| Crystal | Symmetry | Theory | Eu(II) luminescence Stokes shift [eV] |
|---|---|---|---|
| rhombohedral Ca₂Lu₂O₅ | #166 | r2SCAN+U ΔSCF | 0.54 |
| CaBeSiO4 | P1 | r2SCAN+U ΔSCF | 0.55 |